Ga8Te4SeS3 (space group Pm), P substituting for Te (site 4 of 4), 1 in 8 by PBEsol+D3(BJ) -> calculated largest energy gap near the Fermi level 0.418 eV, calculated highest occupied to lowest unoccupied eigenvalue gap 0.000 eV
KNa2BO3 (space group Pmmn), Ag substituting for Na, 1 in 8 by HISS -> calculated largest energy gap near the Fermi level 4.810 eV, calculated highest occupied to lowest unoccupied eigenvalue gap 4.810 eV
AuAlS2 (space group P4_2/m) by DFT-HSE06 -> calculated largest energy gap near the Fermi level 4.213 eV, calculated highest occupied to lowest unoccupied eigenvalue gap 4.213 eV
Ge (germanium), lithium substitutional (LiGe), 1-in-32 replacement by DFT-HSE06 -> calculated largest energy gap near the Fermi level 0.232 eV, calculated highest occupied to lowest unoccupied eigenvalue gap 0.000 eV
CdGa2Se2Te2 (space group C2), neutral tellurium antisite on the selenium site (TeSe), periodic cell with 35 atoms by DFT-HSE06 -> calculated largest energy gap near the Fermi level 1.979 eV, calculated highest occupied to lowest unoccupied eigenvalue gap 1.979 eV
In2Si2P3Br3, cadmium substituting for indium (CdIn) in a sheet, 16.7% Cd substitution by DFT-r2SCAN -> calculated largest energy gap near the Fermi level 1.836 eV, calculated highest occupied to lowest unoccupied eigenvalue gap 0.000 eV
ordered Mg0.25Cd0.25Zn0.5O (space group Pmm2) by M06-SX -> calculated largest energy gap near the Fermi level 2.543 eV, calculated highest occupied to lowest unoccupied eigenvalue gap 2.543 eV
ordered Hf0.8Zr0.2S2 (space group C2/m) by HSE06+D3(BJ) -> calculated largest energy gap near the Fermi level 1.774 eV, calculated highest occupied to lowest unoccupied eigenvalue gap 1.774 eV
fergusonite LuNbO4 (space group C2/c), Sc substituting for Lu, 1 in 4 by DFT-HSE06 -> calculated largest energy gap near the Fermi level 5.061 eV, calculated highest occupied to lowest unoccupied eigenvalue gap 5.061 eV
ScInGa2O6 (space group Cm), sulfur substituting for oxygen (SO) (next to 3 Ga), 1-in-18 replacement by DFT (LDA) -> calculated largest energy gap near the Fermi level 1.788 eV, calculated highest occupied to lowest unoccupied eigenvalue gap 1.788 eV
AlB2P2As (space group Cmc2_1), neutral boron antisite on the arsenic site (BAs), periodic cell with 72 atoms by HSE06+SOC -> calculated largest energy gap near the Fermi level 0.680 eV
LiScAs2O7 (space group C2), sulfur substituting for oxygen (SO) (site 1 of 4), 1-in-21 replacement by DFT-PBEsol -> calculated largest energy gap near the Fermi level 3.166 eV, calculated highest occupied to lowest unoccupied eigenvalue gap 3.166 eV
PbAl2TiO6 (space group C2/c), neutral titanium vacancy (VTi), periodic cell with 40 atoms by DFT-r2SCAN -> calculated largest energy gap near the Fermi level 1.985 eV, calculated highest occupied to lowest unoccupied eigenvalue gap 0.508 eV
AgKRbP (space group P21/m), neutral K antisite on the Rb site, 32-atom supercell by AM05 -> calculated largest energy gap near the Fermi level 1.168 eV, calculated highest occupied to lowest unoccupied eigenvalue gap 1.168 eV
MnS (manganous sulfide) (space group I-4m2) by DFT-HSE06 -> calculated largest energy gap near the Fermi level 3.547 eV, calculated highest occupied to lowest unoccupied eigenvalue gap 3.547 eV, largest atomic spin magnetic moment 4.439 μB [expt.: MnS (α, Fm-3m): ordered moment = 5 μB (for Mn, 4.2 K)]
GaAl2PSb2 (space group Cm) by DFT-r2SCAN (remark: doubtful: the k-points may have missed a band edge, or a crossing of bands) -> calculated largest energy gap near the Fermi level 0.906 eV, calculated highest occupied to lowest unoccupied eigenvalue gap 0.906 eV